{"formula": "α-cristobalite SiO2(101) with 4.9 single silanols per nm²", "case": "reaction O-Zr(NMe2)3* + O3 → O-Zr(NMe2)2(NMeCH2-OOOH)* (oxidant's insertion; following O-H* + Zr(NMe2)4 → O-Zr(NMe2)3* + HNMe2; the grafted Zr is bonded to one O and one OH of the surface), 1.63 nm² cell", "xc": "transition-state theory on r2SCAN+rVV10", "remark": "not checked against measurements; a higher saddle may lie on the way; a lower path may exist; a spin crossing wasn't calculated; an electron probably moves on adsorption; its electronic state is in doubt; one determinant describes ozone poorly; other bonds change too; the starting surface has a lower form; the surface has already gained unpaired spins", "base-10 logarithm of the rate constant (s⁻¹) at 100 °C, with the adsorbed state as the initial state": -1.7, "base-10 logarithm of the rate constant (s⁻¹) at 200 °C, with the adsorbed state as the initial state": 1.5, "base-10 logarithm of the rate constant (s⁻¹) at 300 °C, with the adsorbed state as the initial state": 3.5, "base-10 logarithm of the rate constant (s⁻¹) at 400 °C, with the adsorbed state as the initial state": 5.0}
{"formula": "metal-ferroelectric-metal stack of (001)-oriented Pca2_1 Hf₀.₅Zr₀.₅O₂ and Si-terminated CoSi₂(001) at zero bias", "case": "8 cation planes thick, ordered alloy, fluorite-type CoSi2 strained to fit the film, abrupt single-domain model, polarization counted from cubic fluorite, with 1 O removed for each outermost cation at its top interface", "xc": "LDA on r2SCAN+rVV10 geometries", "remark": "not checked against measurements; the electrode is strained by up to 5.1%; electrons in the film probably pin an interface's barrier", "shift in the average of the top and bottom electron barriers on switching the polarization from down to up [eV]": -0.56}
{"formula": "a shorted capacitor of wurtzite Al0.67Sc0.33N (0001) between W(110) electrodes", "case": "8 cation planes thick, ordered alloy with zigzag chains of the rarer cation, bcc W strained to fit the film, abrupt single-domain model, with 1/3 N added for each outermost cation at its top interface", "xc": "PBEsol with a finer k-mesh on r2SCAN+rVV10 geometries", "remark": "not checked against measurements", "areal energy difference ΔE/A (polarised up minus polarised down) [J/m^2]": -0.73}
{"formula": "clean (100) facet of TiN", "case": "ordered monolayer of C6H6O (R-OH → RO* + ½ H2, R = phenyl), areal density 3.74 nm⁻², 1-molecule supercell", "xc": "r2SCAN+rVV10 on rev-vdW-DF2 geometries", "remark": "this kind of calculation missed its lab check; such changes were mostly too negative", "coating-induced work function change [eV]": 1.07}
{"formula": "the reactant complex of the gas-phase ligand exchange Sn(CH3)Cl + Al(CH3)3 → Sn(CH3)2 + Al(CH3)2Cl", "case": "singlet", "xc": "PW6B95-D3(BJ)//ωB97X-D3(BJ)", "remark": "not checked against measurements", "ΔH(298 K) relative to separated reactants [kJ mol⁻¹]": -39.8}
{"formula": "Si0.5Ge0.5(100)-(2×1), with one H on each dimer atom", "case": "etch step (*Ge)2(*SiH)Ge• + HBr(g) → (*Ge)2(*SiH)GeBr + H(g) (the dangling bond taking Br from HBr), 1.22 nm² cell", "xc": "r2SCAN+rVV10", "remark": "one random arrangement of the alloy", "Ge–Br distance of the newly created bond at the product geometry [Å]": 2.35}
{"formula": "Ge–Si bond cleavage in Ge(SiH₃)(OH)₂-SiH₃ (a cluster model of SiGe) by HF in aqueous solution", "case": "associative pathway, 6 additional explicit waters, etchant concentration 1 mol/L", "xc": "ωB97M-V/C-PCM//B3LYP-D4", "remark": "this method missed its lab check", "ΔG of the product complex vs. separated reactants (25 °C) [kJ mol⁻¹]": -18.5}
{"formula": "dissociation step *NH₂NH → *NH₂ + *NH on the (111) facet of Ni", "xc": "r2SCAN+rVV10//rev-vdW-DF2", "remark": "not checked against measurements", "reaction energy for separately adsorbed reactants and products [eV]": -1.27}
{"formula": "a-InZnO (In:Zn = 1:1)", "case": "In atom (bonded to 5 O at 2.05 to 2.32 Å), non-defective cell, melt-quench realization 6", "xc": "r2SCAN", "remark": "such values missed their lab check, which had only other elements; a learned potential made the glass", "¹¹⁵In quadrupolar coupling constant C_Q [MHz]": 242, "electric field gradient asymmetry parameter": 0.33}
{"formula": "Rh(CH2CHCHCH2)Cp adsorbed on Rh(211) precovered with 7.3 CO per nm²", "case": "surface cell area 1.78 nm²", "xc": "rev-vdW-DF2", "remark": "this method missed its lab check on clean surfaces; it binds differently on the clean surface", "adsorption energy relative to that on the clean surface (positive = destabilized) [eV]": 0.73}
{"formula": "gallium arsenide (GaAs)", "case": "Nb_Ga, spin state with total moment 1 μB for defect charge +1 and 2 μB for defect charge 0", "xc": "HSE06", "mass-weighted lattice relaxation ΔQ between the +1 and 0 charge states [amu^½ Å]": 1.36, "maximum ionic displacement between the +1 and 0 charge states [Å]": 0.05}
{"formula": "4H-silicon carbide", "sg": "P6₃mc, no. 186", "case": "Mo_Si, 4H, Si(k) site, charge state +1, 1 unpaired electron, free-carrier scattering neglected, defect concentration 1×10²⁰ cm⁻³, directionally averaged", "xc": "r2SCAN + T-matrix and Boltzmann transport", "remark": "this method missed its lab check on dopants that give free carriers; leaves out scattering by the defect's spin or reorientation; rough, as its electronic state depends on the k-points", "lattice thermal conductivity at 300 K with defect scattering from the mass difference only [W/(m K)]": 192}
{"formula": "V_O with added H near the a-HfO₂/a-SiO₂ interface", "case": "2.7 angstroms inside the HfO₂ (amorphous) from interface 1", "xc": "r2SCAN", "remark": "one site in one model; the passivant doesn't stay bonded at the defect; a nearby site is lower; a lower state of another sort isn't counted; the same calculation in HSE06 missed its lab check", "Et − Ev (+3/+1), a-HfO₂ [eV]": 1.92}
{"formula": "non-crystalline Ga₂O₃", "case": "Ga atom (neighbours O at 1.83, 1.87, 1.87 and 1.88 Å; nearest metal Ga at 2.97 Å; 4.08 Å from the defect) at an O vacancy with one H 3.4 Å away (charge 0; as H on metal; the missing O was bonded to 3 Ga; the metals nearest to the vacant site are Ga at 2.2 Å, Ga at 2.4 Å, Ga at 2.6 Å, Ga at 3.1 Å and Ga at 3.3 Å)", "xc": "LAK on r2SCAN geometries", "remark": "a learned potential made the glass; this form is never the stable one in HSE06", "integrated s spin density within the atom's PAW sphere [electrons]": 0.002, "α minus β p-electron population in the atom's PAW sphere [electrons]": 0.003, "local d spin magnetization in the PAW sphere [electrons]": 0.001}
{"formula": "polar orthorhombic (Pca21) Hf0.5Zr0.5O2 with Ta on 12.5% of the cation sites and N on 6.25% of the anion sites", "case": "stress-free, one quasi-random Hf14Zr14Ta4O60N4 cell", "xc": "HSE06", "remark": "not checked against measurements", "K_VRH [GPa]": 218, "G_VRH [GPa]": 115}
{"formula": "aluminum nitride (AlN)", "case": "Sc_Al-Si_Al, charge 0, spin 1/2, about C1 symmetry, nucleus: Si with 4 N at 1.71 to 1.79 Å, part of the defect, 3.18 Å from the atom with the most spin", "xc": "PBEsol on HSE06 geometries", "remark": "the isotropic part lacks core polarization", "²⁹Si isotropic hyperfine coupling constant [MHz]": -50.2, "²⁹Si anisotropic hyperfine parameter b (with A∥ = a + 2b) [MHz]": -1.56}
{"formula": "Te at the coincidence boundary between Cu (111) and Ru (0001)", "case": "A = 0.72 nm² per solute, coincidence lattice of 13:12 surface meshes, azimuthal rotation 16.1°, Ru strained by -2.7% and -2.7%", "xc": "PBEsol", "remark": "not checked against measurements; an idealized interface, with no sites tried inside the Ru", "segregation energy at the most stable site, relative to a substitutional site in bulk Cu (negative = favorable segregation) [eV]": -0.45}
{"formula": "the reaction Ru(CO)5* → Ru(CO)4* + CO* on Ru(0001) precovered with 10.1 H per nm²", "case": "1.59 nm² cell", "xc": "r2SCAN+rVV10//rev-vdW-DF2", "remark": "the same calculation in rev-vdW-DF2 missed its lab check on clean surfaces' barriers; a ligand is bound by another atom than usual; an adsorbed state may be short-lived; it may split as it lands; the search may have missed a lower arrangement of the layer", "Ea from the adsorbed reactant [eV]": 0.46}
{"formula": "pristine (111) facet of Al", "case": "ordered monolayer of the carboxylic acid C5H10O2 (R-COOH → RCOO* + ½ H2, R = butyl), areal density 4.84 nm⁻², 1-molecule supercell", "xc": "r2SCAN+rVV10 on rev-vdW-DF2 geometries", "remark": "this kind of calculation missed its lab check; such changes were mostly too negative; a thicker slab binds a little more weakly", "coating-induced work function change [eV]": -1.93}
{"formula": "the gas-phase dissociative electron attachment e⁻ + AlMe3(py) → AlMe2(py)⁻ + CH3", "case": "py: pyridine", "xc": "CCSD(T)//ωB97X-D3(BJ)", "remark": "not checked against measurements; a ground state's spin is unsure", "thermochemical threshold at 0 K [eV]": 2.75}
{"formula": "a-InZnO (In:Zn = 1:2)", "case": "In atom (bonded to 6 O; 3.95 Å from the defect) at interstitial H (charge -1; as H on metal; nearest metals Zn at 1.8 Å, In at 1.9 Å, In at 2.3 Å, Zn at 2.8 Å and Zn at 3.2 Å)", "xc": "LAK on r2SCAN geometries", "remark": "such values missed their lab check, which had only other elements; a learned potential made the glass; usually not the lowest form at this charge; includes a lasting rearrangement of the glass", "¹¹⁵In quadrupolar coupling constant C_Q [MHz]": -143}
{"formula": "molybdenum interfacial diffusion at the coincidence-lattice interface of Ir(111) against O-terminated SiO₂ α-quartz (0001)", "case": "lattices matched 13:4 by surface cells, in-plane rotation 13.9°, SiO₂ lattice strained to fit by -0.4% and -0.4%", "xc": "PBEsol", "remark": "the same calculation in r2SCAN missed its lab check; an idealized interface; metastable, as the host can rebuild around the defect", "relative stability of the Mo interstitial/interstitialcy (energy above the lowest-energy Mo state there) [eV]": 0.96}
{"formula": "adsorbate-free cubic-phase TaN(100) with structural distortion", "case": "Si atom (bonded to 3 H and Si) of intact adsorbed Si2H6, at a coverage of 0.65/nm²", "xc": "RPBE ΔSCF on r2SCAN+rVV10 geometries", "remark": "its lab check passed, but had no case like this; the thin slab distorts; the surface is metastable, as it has a lower form; the slab is probably too thin, so it may be 0.4 eV off; at best metastable, as a reacted form is lower", "Si 2p3/2 binding energy (referenced to the Fermi level, calibrated to one measured line) [eV]": 100.66}
{"formula": "low-density amorphous structure of InGaZnO₄ at 5.24 grams per cubic centimetre", "case": "O atom (bonded to 2 In and 2 Zn; 3.36 Å from the defect) at an O vacancy with one H 3.7 Å away (charge -1; as H on metal; the missing O was bonded to 1 In and 2 Zn; the metals nearest to the vacant site are In at 1.7 Å, Zn at 1.8 Å, Zn at 1.9 Å, Zn at 2.5 Å and Zn at 3.2 Å)", "xc": "LAK on r2SCAN geometries", "remark": "such values missed their lab check; a learned potential made the glass; metals trap two of the electrons, and in HSE06 such forms are almost never as stable as charge +1", "C_Q(¹⁷O) [MHz]": 1.87}
{"formula": "hydroxylated m-HfO₂(001) with 7.6 bridging OH/nm²", "case": "band of the O-H stretch of OH bonded to two Hf (one mode per cell) at the reacting site after the step O-H* + MoO2Cl2 → O-MoO2Cl* + HCl, cell area 1.1 nm²", "xc": "r2SCAN+rVV10", "remark": "not checked against measurements; the product may have lower forms", "per-cell infrared absorption intensity for light polarized normal to the surface [km/mol]": 30}
{"formula": "amorphous InGaZnO_x (In/Ga/Zn molar ratio 5/1/3)", "case": "O atom (bonded to 3 In and 1 Zn; 4.00 Å from the defect) at an O vacancy holding one H (charge -1; as H on metal; the missing O was bonded to 4 In; nearest metals In at 1.8 Å, In at 1.9 Å, In at 2.1 Å, In at 2.8 Å and Ga at 3.7 Å)", "xc": "r2SCAN", "remark": "such values missed their lab check; a learned potential made the glass; it may ionize in a larger cell; metals trap two of the electrons, and in HSE06 such forms are almost never as stable as charge +1", "C_Q(¹⁷O) [MHz]": 2.22, "electric field gradient asymmetry parameter": 0.63}
{"formula": "Ga at the Al site near the GaN(0001) interface with Al₂O₃ on top", "case": "4.9 Å into the amorphous Al2O3 from interface 2, the N face, (000-1), of GaN against Al2O3, at a site bonded to 5 O, Fermi level at the VBM of GaN, against α-Ga and fcc Al", "xc": "r2SCAN", "remark": "one site in one model; includes a wider rearrangement of the stack; not converged with the cell's size; not checked against measurements", "E_form(q = -2) [eV]": 10.36}
{"formula": "cation–anion co-doped tetragonal ZrO₂ (P42/nmc) with V on 3.12% of cation sites and N on 1.56% of anion sites", "case": "stress-free, Zr₃₁VO₆₃N SQS supercell, one configuration", "xc": "HSE06", "remark": "not checked against measurements", "theoretical VBM–CBM gap (counting any defect levels) [eV]": 4.33}
{"formula": "baddeleyite (zirconium dioxide)", "case": "Co_Zr, charge +2, spin 5/2, about C1 symmetry, nucleus: Zr with 7 O at 2.02 to 2.28 Å, 3.93 Å from the atom with the most spin", "xc": "HSE06", "remark": "not checked against measurements; a lower, rearranged state exists; the ground state is unsure", "quadrupole interaction constant eQV_zz/h for zirconium-91 [MHz]": -44.2, "asymmetry parameter η": 0.27}
{"formula": "wurtzite AlN:Mg,Hf (25 cation% Mg, 25 cation% Hf, substituted as whole cation columns along c)", "case": "no applied stress, Al₂₄Mg₁₂Hf₁₂N₄₈ supercell, polarization reversed uniformly by way of the layered hexagonal phase", "xc": "HSE06 on r2SCAN+rVV10 geometries", "theoretical VBM–CBM gap (at the transition state) [eV]": 2.98}
{"formula": "OH⁻ cleavage of the Ge-O bond in GeH(SiH₃)₂-OH, a cluster model of SiGe, in aqueous solution", "case": "associative pathway, 3 additional explicit waters, etchant concentration 1 mol/L", "xc": "ωB97M-V/SMD//B3LYP-D4", "remark": "this method missed its lab check; the change with temperature is unreliable", "free energy of activation ΔG_act (80 °C, max. rise from reactants or any prior minimum) [kJ mol⁻¹]": 47.5, "log10(k_Eyring/s⁻¹) per bond at 80 °C with 1 mol/L etchant": 5.8}
{"formula": "niobium disilicide (NbSi₂)", "sg": "P6₂22, no. 180", "case": "Inᵢ", "xc": "optB86b-vdW on r2SCAN geometries", "remark": "not checked against measurements; it pushes an atom of Si off its site", "heat of solution of In from bulk indium [eV]": 4.69}